Calculated properties

| Compound | Space group | System | Theory | Remark | Result |
|---|---|---|---|---|---|
| monoclinic hafnium oxide | P2₁/c | point defect Co_Hf, net spin 4 μB at charge -1 and 3 μB at charge -2 | r²SCAN | such values missed their lab check | spectral width of the emission at T = 0 K (e⁻ capture, initial q = -1) 0.51 eV |
| wurtzite GaN | P63mc | Mn on Ga's site next to a vacancy of Ga, net spin 5 μB at charge 0 and 4 μB at charge -1 | HSE06 | the spin is unsure; such values missed their lab check | emission linewidth at 0 K for hole capture by the -1 charge state 0.33 eV |
| silicon-I | - | Bi_Si–Vac_Si center, net spin 1 μB at charge 0 and 2 μB at charge -1 | HISS | the spin is unsure; may be a broken-symmetry spin state; such values missed their lab check | spectral width of the emission at T = 0 K (e⁻ capture, initial q = 0) 0.10 eV; emission linewidth at 0 K for hole capture by the -1 charge state 0.12 eV |
| monoclinic gallium oxide | - | point defect Li_Ga, on the Ga site with 4 O neighbours at a mean 1.84 Å, net spin 1 μB at charge -1 and 0 μB at charge -2, in a metastable form at charge -2 | HSE06 | such values missed their lab check | spectral width of the emission at T = 0 K (e⁻ capture, initial q = -1) 0.60 eV |
| corundum (alumina) | - | point defect Rhᵢ, net spin 1 μB at charge +2 and 2 μB at charge +1 | HISS | such values missed their lab check | spectral width of the emission at T = 0 K (e⁻ capture, initial q = +2) 0.91 eV |
| beta-silicon nitride | - | point defect O_N, on the N site with 3 Si neighbours at a mean 1.73 Å, net spin 1 μB at charge 0 and 0 μB at charge -1 | HISS | one charge is never the lowest (negative U); such values missed their lab check | emission linewidth at 0 K for hole capture by the -1 charge state 0.66 eV |
| α-quartz SiO2 | P3221 | interstitial Pt, net spin 1 μB at charge +1 and 0 μB at charge 0 | HSE06 | such values missed their lab check | spectral width of the emission at T = 0 K (e⁻ capture, initial q = +1) 0.52 eV; emission linewidth at 0 K for hole capture by the 0 charge state 0.54 eV |
| IGZO | P2/m | Al_Zn–Vac_O center, with its cations ordered, on the O site with 2 Ga + 2 Zn neighbours at a mean 2.03 Å, net spin 1 μB at charge +2 and 0 μB at charge +1, in a metastable form at charge +2 | HISS | one charge is never the lowest (negative U); the pair isn't bound at some charges; such values missed their lab check | emission linewidth at 0 K for hole capture by the +1 charge state 0.47 eV |
| wurtzite aluminum nitride | - | point defect Sn_Al, net spin 0 μB at charge +1 and 1 μB at charge 0 | HISS | one charge is never the lowest (negative U); such values missed their lab check | emission linewidth at 0 K for hole capture by the 0 charge state 0.60 eV |
| zinc-blende Si₀.₅Ge₀.₅ | - | point defect Mn_Si, an ordered alloy, net spin 4 μB at charge -1 and 5 μB at charge -2 | HSE06 | such values missed their lab check | spectral width of the emission at T = 0 K (e⁻ capture, initial q = -1) 0.09 eV |
| baddeleyite (zirconia) | - | point defect Te_O, on the O site with 3 Zr neighbours at a mean 2.09 Å, net spin 1 μB at charge +1 and 0 μB at charge 0 | r²SCAN | it has rearranged away from the named sites; one charge is never the lowest (negative U); such values missed their lab check | spectral width of the emission at T = 0 K (e⁻ capture, initial q = +1) 0.48 eV |
| 4H-silicon carbide | - | Hᵢ–Hᵢ center, net spin 1 μB at charge -1 and 0 μB at charge -2 | HISS | one charge is never the lowest (negative U); the pair isn't bound at some charges; such values missed their lab check | spectral width of the emission at T = 0 K (e⁻ capture, initial q = -1) 0.61 eV; emission linewidth at 0 K for hole capture by the -2 charge state 0.49 eV |
| diamond-cubic germanium | Fd3̄m | point defect Cu_Ge, net spin 2 μB at charge -1 and 1 μB at charge -2 | HSE06 | the spin is unsure; such values missed their lab check | spectral width of the emission at T = 0 K (e⁻ capture, initial q = -1) 0.08 eV; emission linewidth at 0 K for hole capture by the -2 charge state 0.04 eV |
| zinc-blende indium phosphide | F4̄3m | point defect Vac_In, net spin 2 μB at charge -1 and 1 μB at charge -2 | HISS | the same atoms are lower as another defect; the spin is unsure; such values missed their lab check | spectral width of the emission at T = 0 K (e⁻ capture, initial q = -1) 0.19 eV |
| sinoite (disilicon dinitride oxide) | - | point defect Vac_Si, net spin 1 μB at charge -1 and 0 μB at charge -2, in a metastable form at charge -2 | HISS | one charge is never the lowest (negative U); such values missed their lab check | spectral width of the emission at T = 0 K (e⁻ capture, initial q = -1) 0.75 eV; emission linewidth at 0 K for hole capture by the -2 charge state 0.73 eV |
| diamond (carbon) | - | point defect Ga_C, net spin 1 μB at charge 0 and 0 μB at charge -1 | r²SCAN | such values missed their lab check | spectral width of the emission at T = 0 K (e⁻ capture, initial q = 0) 0.32 eV |